{"compound": "methylated amorphous SiO2 (a model of SiOCH), with 2.8 Si-CH3 and 1.4 OH per nm²", "system": "butanethiol adsorbed, 1.45 nm² cell", "method": "r2SCAN+rVV10", "remark": "one patch of a glass that a learned potential made; the slab may have a lower form", "shortest distance from the molecule's S to the surface's H [Å]": 2.22, "shortest distance from the molecule's H to the surface's O [Å]": 2.27, "net Bader charge of the adsorbed molecule [e]": 0.06}